Computed values

According to PET-OMAD-S (machine-learned potential), SnTiS2Se2 (#5) (remark: doubtful: it relaxed to a cell whose proportions differ from the given one's by over 8%) has an energy of formation of -0.59 eV/atom.
According to LDA, SrRhZn (#129) (remark: doubtful: it includes the strain energy of another functional's geometry) has an energy of formation of -0.29 eV/atom.
According to HSE06, AgNi3AuSn (#160) has an energy of formation of 0.15 eV/atom.
At the PBEsol level, BaPb3Se4 (#65) shows an energy of formation of -0.91 eV/atom.